First-principles data

rev-vdW-DF2 predicts that atomic H adsorbed on Ru(10-15) precovered with 1.8 dmbd per nm² (1.69 nm² cell, dmbd: 2,3-dimethylbutadiene) (remark: this method missed its lab check on clean surfaces; the clean surface's cell may differ in width) has a change in adsorption energy from the clean surface (positive if weaker) of -0.01 eV.